Calculated properties

crystal; space group; case; experimental value; functional; result
PtCoSi2; Pmc21; -; -; GGA-PBE; "lattice constant a 3.395 Å; b 5.960 Å; lattice parameter c 5.320 Å; ρ 9.569 g/cm3; ⟨dNN⟩ 2.309 Å; avg. distance from Pt to its 10 NNs 2.645 Å"
Zn4SSe2Te; I-42m; -; -; GGA-PBE; "lattice constant a 5.778 Å; lattice parameter c 11.52 Å; ρ 5.000 g/cm3; ⟨dNN⟩ 2.440 Å; avg. distance from Zn to its 4 NNs 2.503 Å"
SnS2; -; two-dimensional structure, parallel bilayer, S-on-S stacking; -; PBE+D3(BJ); "lattice constant a 3.658 Å; ⟨dNN⟩ 2.582 Å; thickness d from the bottommost to the topmost atom 9.563 Å; center-to-center interlayer distance 6.592 Å"
Zr3CN; R32; -; -; GGA-PBEsol; "lattice constant a 5.658 Å; lattice parameter c 15.78 Å; ρ 6.825 g/cm3; ⟨dNN⟩ 2.273 Å; avg. distance from Zr to its 4 NNs 2.291 Å"
WO2; -; two-dimensional structure, 180°-twisted bilayer, O-on-O stacking; -; rev-vdW-DF2; "lattice constant a 2.830 Å; ⟨dNN⟩ 2.051 Å; thickness d from the bottommost to the topmost atom 7.919 Å; center-to-center interlayer distance 5.440 Å"
TaSe2; -; two-dimensional structure, two monolayers stacked with a 180° twist, selenium above tantalum; -; PBE+D3(BJ); "lattice constant a 3.431 Å; ⟨dNN⟩ 2.598 Å; thickness d from the bottommost to the topmost atom 9.733 Å; center-to-center interlayer distance 6.363 Å"
WS2; -; two-dimensional structure, two monolayers stacked with a 180° twist, sulfur above tungsten; -; PBE+D3(BJ); "lattice constant a 3.157 Å; ⟨dNN⟩ 2.409 Å; thickness d from the bottommost to the topmost atom 9.236 Å; center-to-center interlayer distance 6.085 Å"
hexagonal LaBr3; P63/m; -; a = 7.971, c = 4.522 Å, density 5.1 g/cm³; r2SCAN meta-GGA; "lattice constant a 8.067 Å; lattice parameter c 4.508 Å; ρ 4.950 g/cm3; ⟨dNN⟩ 3.101 Å; avg. distance from Br to its 3 NNs 3.132 Å"